Calculated properties

## film of cubic YZn(110) on cubic La2Zr2O7(110)
r2SCAN+rVV10 results
minimum interfacial distance: 2.12 Å
interfacial dipole energy: 1.37 eV

## Cu3Bi on amorphous ZrO2
r2SCAN with HSE06 band edges results
remark: a learned potential made the glass; doubtful
p-type barrier height: 3.678 eV